Simulation summary

[r2SCAN meta-GGA] BaPdAgSn2 (I-4m2): total DOS at the Fermi energy calculated with SOC = 0.48 per eV per atom